According to GGA-PBEsol, NbCo2Al3 in P4/mmm has an average volume per atom of 13 Å³ per atom. According to MS1, Ta2Tl in I4/mmm has an average volume per atom of 19 Å³ per atom. According to r2SCAN meta-GGA, Al3BP3As in Pmm2 (-1.5% biaxial strain in the (001) plane) has an average volume per atom of 18 Å³ per atom. At the GGA-PBEsol level, PdAu4Sn in C2/m shows an average volume per atom of 17 Å³ per atom.